formula & space group & system & theory & remark & result \\
\hline
rutile GeO2 & P42/mnm & Sc on Ge's site, charge 0, spin 1/2, about Cs symmetry, nucleus: O with 3 Ge at 1.87 to 1.92 Å, 2.55 Å from the atom with the most spin, mean of 2 alike & r2SCAN on HSE06 geometries & - & CQ(¹⁷O) 7.11 MHz; spin-up minus spin-down electron count in the atom's Voronoi cell 0.040 electrons \\
S on O's site near the interface of amorphous HfO2 on monolayer WS2 & - & 6.0 Å into the amorphous HfO2 from interface 1, at a site bonded to 3 Hf & HSE06+D3(BJ) & one site in one model; this method missed its lab check & isotropic hyperfine coupling constant A_iso of the 33S nucleus with the most spin density, charge state +1 40.0 MHz \\
Ru grown on Ru(10-15) by thermal Ru(EtBz)(CHD)/O2/H2 ALD & - & doses: 10 Pa for 2 s then 100 Pa for 10 s then 100 Pa for 10 s, with 5 s purges, PhEt: ethylbenzene, chd: 1,3-cyclohexadiene & a mean-field microkinetic model on optB88-vdW//rev-vdW-DF2 (worse than guessing on published processes) & this model missed its lab check; every site acts as a step edge in the model; the precursor already loosens a ligand as it lands; the model has no sink for the precursor's carbon, so any that stays limits growth; unlimited, CVD-like growth from an endless supply of gas, with solid C favoured & net growth per cycle of ruthenium at a deposition temperature of 300 °C 7200 atoms/nm²; net growth per cycle of ruthenium at a deposition temperature of 400 °C 4500 atoms/nm² \\
HfZrO4 & Pc & Al–W defect pair (Al_Zr–W_Hf), polar orthorhombic phase, Hf and Zr in alternate (001) planes, charge 0, spin 1/2, about C1 symmetry, nucleus: O with 1 W at 1.91 Å, 1 Hf at 2.23 Å and 1 Zr at 2.23 Å, 1.91 Å from the atom with the most spin & HSE06 & - & isotropic part of the ¹⁷O hyperfine tensor 1.35 MHz; electron–nuclear dipolar coupling constant T for ¹⁷O (A∥ = A_iso + 2T) -5.86 MHz; CQ(¹⁷O) 3.13 MHz; ηQ 0.41; spin-up minus spin-down electron count in the atom's Voronoi cell 0.032 electrons; l = 1 component of the spin population in the atom's PAW sphere 0.007 electrons \\
amorphous SiO2 network averaging 1/6 OH group per Si atom (model stoichiometry Si36O75H6) & - & reaction Si-OH + CH3OH → Si-OCH3 + H2O of one molecule with one Si-OH bond, attack at Si with 4 O nearest neighbors, breaking a typical 1.61 Å bond to O, which has 1 H and 1 Si as neighbors and a bond angle of 127° & r2SCAN+rVV10 & the glass is a bond-switching model & ΔZPE of the pre-reaction complex (vs. free molecule + bare glass) 0.06 eV; ZPE correction to the reaction energy (relative to the free gas and the empty glass, by-product removed to the gas phase) -0.02 eV \\
fluorinated bixbyite Y2O3(111) surface (3.1 bridging F/nm²) & - & surface Y atom (bonded to 4 O and 2 F, and to Cl of the adsorbate; 0.9 Å below the adsorbate-free surface's top heavy atom) beside reacted SiMe3Cl (split into C3H9Si (on O) and Cl (on Y)), adsorption density 0.52 nm⁻² & r2SCAN ΔSCF on r2SCAN+rVV10 geometries & its lab check passed, but had no case like this; its calibration, in a metal, may not carry over; other products may be lower; less sure for a transition metal in a compound & binding energy Eb of the yttrium 3d5/2 level with respect to the vacuum level of the surface without adsorbates (calibrated to one measured line) 161.63 eV \\
amorphous InGaO_x (In/Ga = 1/1) & - & O atom (bonded to 2 In and 1 Ga at 1.91 to 2.14 Å), melt-quench model no. 8, without defects & LAK on r2SCAN geometries & such values missed their lab check; a learned potential made the glass & C_Q(¹⁷O) 5.33 MHz \\
insertion Ti(CH3)Cl3(g) + SiCl2(g) → Ti(SiCl2CH3)Cl3(g) & - & - & r2SCAN-D4//ωB97X-D3(BJ) & the same calculation in ωB97M-V missed its lab check on transition metals' reaction enthalpies & enthalpy of reaction at 298 K -159.7 kJ mol⁻¹ \\
solid Ir(cod)(C5H5) & - & molecular solid, P21/c, 4 f.u. per primitive cell, assumed isostructural with the cobalt analogue & rev-vdW-DF2 & this method missed its lab check on differences between like compounds; melting and decomposition are ignored; this method overstates metal-organics' vapor pressures, on average over tenfold; this functional's sublimation energies depend on the pseudopotentials & decimal logarithm of the saturated vapour pressure in Pa at 25 °C -1.7; decimal logarithm of the saturated vapour pressure in Pa at 50 °C -0.3; decimal logarithm of the saturated vapour pressure in Pa at 100 °C 1.8; decimal logarithm of the saturated vapour pressure in Pa at 150 °C 3.5; temperature for a sublimation pressure of 1 Torr 381 K \\
penetration of atomic boron into the aluminum-terminated (100) surface of RuAl & - & θ_B = 1.4 atoms/nm², lowest surface minimum → lowest subsurface minimum ≤ 2.15 Å deep & BEEF-vdW on rescaled rev-vdW-DF2 geometries & not checked against measurements; not the effective barrier, as the route passes a lower minimum that would trap the atom & energy of the saddle point relative to the starting site, without zero-point energy 0.74 eV \\
β-Si3N4(0001) surface with 6.0 F atoms and 6.0 NH groups per nm² & - & etch step (*N)2SiF2 + HF(g) + H2O(g) → (*N)SiF3 + *NH + H2O(g) (HF breaking the Si-N back bond, with H2O as the proton's relay; once the site has reacted with 1 HF; the site also has a dative bond to *NH2), 1.50 nm² slab model & r2SCAN+rVV10 & one edge is a state of the slab's back; other bonds change too & slab HOMO energy vs. vacuum after reaction, with any gas-phase product removed -6.37 eV; E_LUMO of the reacted slab (E_vac = 0, any gas product removed) -1.75 eV \\
theta-Al2O3 & C2/m & Mg on Al's site next to interstitial H, charge -1, spin 1/2, on the Al site with 6 O at a mean 1.93 Å, about C1 symmetry, nucleus: O with 1 H at 1.43 Å, 2 Al at 1.75 to 1.87 Å and 1 Mg at 2.06 Å, 1.43 Å from the atom with the most spin & DD-PBE0 on HSE06 geometries & this charge is never the stable one & isotropic part of the ¹⁷O hyperfine tensor -180 MHz; electron–nuclear dipolar coupling constant T for ¹⁷O (A∥ = A_iso + 2T) -35.4 MHz; CQ(¹⁷O) 2.57 MHz; spin-up minus spin-down electron count in the atom's Voronoi cell 0.218 electrons \\